wurtzite gallium nitride in P6_3mc, #186, Au in an interstitial position, net spin 0 μB at charge +1 and 1 μB at charge 0, in a metastable form at charge +1 by DD-r2SCAN + one-dimensional multiphonon theory with HSE06 coupling (remark: one vibration describes it poorly; other routes probably dominate; such values missed their lab check badly, and real capture can be far faster) → σn (direct multiphonon, 300 K, q = +1) 2.3e-14 cm²
the reaction Ru(dmbd)(CO)3* → Ru(CO)3* + dmbd* on Ru(0001) precovered with 7.5 H per nm², 1.59 nm² cell, dmbd: 2,3-dimethylbutadiene by rev-vdW-DF2 (remark: this method missed its lab check on clean surfaces' barriers; the clean surface's value is doubtful; DFT didn't follow the whole path) → ETS(covered) − ETS(clean), both relative to the gas phase 0.35 eV
In-Ga-Zn oxide (amorphous, 1:3:6 metal atomic ratio), H atom (neighbours Ga at 1.53 Å (which has 3 O); nearest O at 2.72 and 2.78 Å; H at 2.01 Å) at an O vacancy holding two H (charge 0; as two H on metals; the missing O was bonded to 1 In, 1 Ga and 1 Zn; nearest metals Ga at 2.2 Å, Zn at 2.2 Å, In at 2.3 Å, Zn at 3.3 Å and Zn at 3.5 Å) by r2SCAN meta-GGA (remark: such values missed their lab check, which had only other elements; a learned potential made the glass) → electric quadrupole coupling constant C_Q of the ²H nucleus 0.083 MHz, electric field gradient asymmetry parameter 0.01
a free-standing (001) film of 4 cation layers cut from polar orthorhombic (Pca21) ZrO2, polar axis c, 1×2 cell, with 1 × (O²⁻ added on the positive face and O²⁻ taken off on the negative face) per 53 Å² cell by one-shot HSE06 on r2SCAN+rVV10 orbitals and geometries (remark: not checked against measurements; it may have no barrier to the lower form; only metastable; the k-mesh can miss a band edge) → electron affinity (EA) based on the bulk conduction band edge, on the face with positive polarisation charge 2.20 eV, electron affinity from the bulk CBM at the negative polar surface 3.06 eV
reduced-density amorphous InGaZnO4 (ρ = 5.53 g cm⁻³), Ga atom (bonded to 4 O; 3.50 Å from the defect) at interstitial H (charge -1; as a hydroxyl; nearest metals Ga at 2.4 Å, Zn at 2.5 Å, Zn at 2.5 Å, Zn at 2.9 Å and Ga at 3.1 Å) by HSE06 on r2SCAN geometries (remark: such values missed their lab check; a learned potential made the glass; it may ionize in a larger cell; metals trap two of the electrons, and in HSE06 such forms are almost never as stable as charge +1; includes a lasting rearrangement of the glass) → C_Q(⁷¹Ga) 16.5 MHz
non-crystalline In-Ga oxide of metal composition In:Ga = 1:1, In atom (bonded to 5 O at 2.05 to 2.25 Å), defect-free, quenched sample 1 by HSE06 on r2SCAN geometries (remark: such values missed their lab check, which had only other elements; a learned potential made the glass) → ¹¹⁵In NQCC (C_Q) 360 MHz
gas-phase reaction GeMe3(OPh) → GeMe3 + OPh by r2SCAN-D4//PBE0-D3(BJ) (remark: not checked against measurements) → bond strength as the dissociation enthalpy at T = 298 K 306.8 kJ/mol
the aqueous oxidation of the Si-H bond of SiH(SiH3)2-H (a cluster model of silicon) by H2O2, 3 further explicit waters, etchant at 1 mol/L, an alternative to the lowest path found, one-step oxidation by ωB97M-V/SMD//B3LYP-D4 (remark: this method missed its lab check; a closed shell was kept, though an open one is lower; probably too high, as this functional overestimates saddles with a long O-O bond) → free energy of activation ΔG_act (25 °C, max. rise from reactants or any prior minimum) 183.4 kJ/mol
P-doped Mo(111) (one substitutional dopant, site 5.2 Å below the surface) by RPBE on rescaled rev-vdW-DF2 geometries (remark: the same calculation in rev-vdW-DF2 missed its lab check on pure metals) → formation energy of substitutional P at the Mo site relative to PH3(g) − 3/2 H2(g) and Mo(s) 0.54 eV
Y/P co-substituted Hf0.5Zr0.5O2 (monoclinic, P21/c) with cation fractions of 9.38% and 9.38%, respectively, stress-free, one quasi-random Hf13Zr13Y3P3O64 cell by r2SCAN+rVV10 (remark: not checked against measurements; a more distorted form of the stress-free monoclinic phase is lower) → isotropic aggregate bulk modulus, (KV + KR)/2 168 GPa, arithmetic mean of the Voigt and Reuss shear moduli 69 GPa
amorphous H12Si108 (a-Si:H, 10 at.% H), one CH4 molecule, at one cell's bottleneck, in a ring of 16 Si atoms, centred 1.46 Å from the nearest atom of the undisturbed glass, closest contact H to H 1.82 Å by PBE0-D3(BJ) on r2SCAN+rVV10 geometries (remark: not checked against measurements; a learned potential made the glass) → energy barrier for permeation from the gas phase to the highest saddle point on the most favourable path through the glass 1.88 eV, percolation barrier for diffusion through the glass, measured from the deepest site 1.80 eV
O/Al(100) with 18.9 O atoms nm⁻² adsorbed on the originally clean surface, reaction O(g) → O(surface), 1.27 nm² cell by RPBE//r2SCAN+rVV10 (remark: r2SCAN+rVV10 missed its lab check; a rebuilt layer, which a real surface needn't reach) → average reaction energy from zero to this coverage -7.23 eV
SiCl2F(ads) → SiClF(ads) + Cl(ads) on Si-terminated IrSi(011) (axes b < a < c) by r2SCAN+rVV10//rev-vdW-DF2 (remark: not checked against measurements) → reaction energy E_rxn, non-interacting separate adsorbates -0.68 eV
the gas-phase dissociative electron attachment e⁻ + Si(OMe)3 → Si(OMe)2 + OCH3⁻ by B2GP-PLYP-D3(BJ)//ωB97X-D3(BJ) (remark: not checked against measurements) → thermochemical threshold at 0 K 1.34 eV
In-Ga-Zn oxide (amorphous, 2:1:3 metal atomic ratio), 12 O atoms (those within 4 Å of the defect) at interstitial H (charge -1; as H on metal; nearest metals Ga at 1.6 Å, Ga at 2.0 Å, Zn at 2.6 Å, Zn at 3.1 Å and In at 3.3 Å) by r2SCAN meta-GGA (remark: not checked against measurements; a learned potential made the glass; usually not the lowest form at this charge; without the cell's charged background, about 0.2 eV higher per unit of positive charge) → average initial-state O 1s BE shift vs. the same atoms in the defect-free cell -0.06 eV
gas-phase reaction ZrCl3 → ZrCl2 + Cl by PBE0-D3(BJ) (remark: not checked against measurements; a ground state's spin is unsure) → ΔH_298K of reaction 507.2 kJ/mol, reaction entropy at 298 K and 1 bar 133 J/(mol K)
gas-phase reaction PMe2Et → PMe2 + Et by a collision-limit estimate on ωB97M(2)//PBE0-D3(BJ) (remark: not checked against measurements) → upper-limit estimate of log10(k∞ / s⁻¹) at T = 200 °C -13.9, upper-limit estimate of log10(k∞ / s⁻¹) at T = 300 °C -8.0, upper-limit estimate of log10(k∞ / s⁻¹) at T = 400 °C -3.9
amorphous In-Zn oxide (In:Zn = 1:3), O atom (bonded to 1 In and 3 Zn at 1.95 to 2.05 Å), defect-free, quenched sample 2 by HSE06 on r2SCAN geometries (remark: such values missed their lab check; a learned potential made the glass) → ¹⁷O quadrupole coupling C_Q (eQV_zz/h) -1.83 MHz
In-Ga-Zn oxide (amorphous, 3:1:1 metal atomic ratio), O atom (neighbours Ga at 1.95 Å (which has 5 O), In at 2.12 Å (6 O), In at 2.18 Å (6 O), In at 2.18 Å (6 O)), defect-free, quenched sample 3, 1 eV broadening, energy scale calibrated to ZnO's measured peak by r2SCAN with a full core hole (remark: such values missed their lab check; a learned potential made the glass) → E_onset (O K-edge, σ = 0.25 Mb) 532.31 eV, O K-edge absorption centroid position in the 528–548 eV window 538.69 eV, O K-edge XANES peak energy (peak 1 of 2) 534.1 eV, hν at the 2nd of 2 O K-edge absorption maxima 539.3 eV
bare TiN(100), reaction [C2H3O2]* + Zr(NMe2)4 → NMe2* + [C2H3O2]Zr(NMe2)3* (Zr(NMe2)4 = tetrakis(dimethylamido)zirconium) at a full inhibitor layer of acetic acid (bound by AcOH → C2H3O2* + ½ H2; 5.6 per nm²), less one molecule per cell,, 1.78 nm² cell, gas at 10 Pa by transition-state theory on optB88-vdW//r2SCAN+rVV10 (remark: not checked against measurements; from a constrained structure, not a true saddle; its electronic state is in doubt; the top may be a constrained point on the way into the layer; with estimated vibrations) → Ea(from adsorbed state, 250 °C) in the Arrhenius rate law 0.64 eV, lg(k/s⁻¹) for the reaction starting from the adsorbed state, 250 °C 1.3, log10 of the site-normalised forward rate (s⁻¹) at 250 °C, reverse step neglected -0.9
amorphous indium gallium zinc oxide (In:Ga:Zn = 1:3:2 in atomic ratio) with interstitial hydrogen, 168-atom sample no. 6 by HISS + transition-state theory with r2SCAN prefactors (remark: a learned potential made the glass; the activation energy is too high, to judge by measurements) → log₁₀ Dq (cm² s⁻¹), q = +1, at 100 °C -16.5, log₁₀ Dq (cm² s⁻¹), q = +1, at 200 °C -13.1, log₁₀ Dq (cm² s⁻¹), q = +1, at 300 °C -11.0, log₁₀ Dq (cm² s⁻¹), q = +1, at 400 °C -9.6
monoclinic hafnium oxide in P2_1/c, #14, complex formed by a Sn-for-Hf substitution and F in an interstitial position, charge -1, atom: O with 2 Hf at 2.04 to 2.05 Å and 1 Sn at 2.15 Å, 2.2 Å from the defect by r2SCAN meta-GGA → QTAIM atomic charge of O in the ground state -1.30 e, Bader charge difference Δq of O (defective minus pristine crystal) -0.01 e
amorphous In-Ga oxide (In:Ga = 3:1), In atom (bonded to 6 O; 3.92 Å from the defect) at interstitial H (charge -1; as H on metal; nearest metals Ga at 1.5 Å, Ga at 3.0 Å, In at 3.0 Å, Ga at 3.1 Å and Ga at 3.2 Å) by LAK on r2SCAN geometries (remark: such values missed their lab check, which had only other elements; a learned potential made the glass; usually not the lowest form at this charge; the sign means little, as η is near 1) → ¹¹⁵In NQCC (C_Q) 152 MHz
gas-phase dissociation SnMeF2⁺ → SnF2 + CH3⁺ by ωB97M-V//ωB97X-D3(BJ) (remark: not checked against measurements) → ΔE_diss(0 K) 2.15 eV